Computed values

gaseous Fe(acnac)3 (acnac: 4-methylamino-3-penten-2-onato) was studied in ωB97M(2)//PBE0-D3(BJ) (remark: a ground state's spin is unsure), where its energy of the sextet relative to the doublet equals 76.1 kJ/mol and its energy of the quartet relative to the doublet equals 86.8 kJ/mol.
gaseous Mn(MeCp)2 was studied in PBE0-D3(BJ) (remark: a ground state's spin is unsure), where its energy of the sextet relative to the doublet equals -18.4 kJ/mol.